We ran DFT (r2SCAN) on Sr3SnRuO7 (I4mm) and found that its modulus of rigidity is 80.0 GPa, its elastic modulus is 203 GPa, its negative ratio of transverse to axial strain is 0.27, its ρ_calc is 6.02 g/cm3, its bulk modulus under hydrostatic loading is 148 GPa and its universal anisotropy index (5G_V/GR + KV/KR − 6) is 0.19.
When Hf4ZrN6 (Cmcm) is calculated with DFT (r2SCAN), the modulus of rigidity is 127 GPa, the elastic modulus is 325 GPa, the negative ratio of transverse to axial strain is 0.28, the ρ_calc is 11.3 g/cm3, the bulk modulus under hydrostatic loading is 238 GPa and the universal anisotropy index (5G_V/GR + KV/KR − 6) is 0.65.
We ran DFT (r2SCAN) on MgCu4Sn-type NdMgNi4 and found that its modulus of rigidity is 54.9 GPa, its elastic modulus is 144 GPa, its negative ratio of transverse to axial strain is 0.31, its ρ_calc is 7.71 g/cm3, its bulk modulus under hydrostatic loading is 126 GPa and its universal anisotropy index (5G_V/GR + KV/KR − 6) is 0.13.
We ran DFT (r2SCAN) on Ni3AuP8 (R-3) and found that its modulus of rigidity is 101 GPa, its elastic modulus is 246 GPa, its negative ratio of transverse to axial strain is 0.22, its ρ_calc is 5.99 g/cm3, its bulk modulus under hydrostatic loading is 147 GPa and its universal anisotropy index (5G_V/GR + KV/KR − 6) is 0.52.